DFT results

formula	system	method	remark	result
clean (111) surface of platinum	C atom (in C5O5W; bonded to O and W; C-O 1.13 Å, C-W 2.04 Å) of the adsorbed product of the step W(CO)6 → W(CO)5* + CO*, areal coverage of 0.94 per square nanometer	r2SCAN ΔSCF on r2SCAN+rVV10 geometries	its lab check passed, but had no case like this; the program warned about the relaxation's electronic state; the product may have lower forms; a charge-transfer final state, so the main line may lie higher	core-level C 1s binding energy (from the Fermi level, calibrated to one measured line) 285.96 eV
amorphous Ga-Zn-O with Ga:Zn = 1:1	Zn atom (bonded to 4 O; 3.71 Å from the defect) at an O vacancy (charge +2; the missing O was bonded to 2 Ga and 1 Zn; nearest metals Ga at 3.0 Å, Zn at 3.0 Å, Ga at 3.0 Å, Ga at 3.0 Å and Ga at 3.7 Å)	r2SCAN meta-GGA	such values missed their lab check; a learned potential made the glass; includes a lasting rearrangement of the glass	quadrupole coupling C_Q of ⁶⁷Zn 17.5 MHz; field-gradient asymmetry η 0.70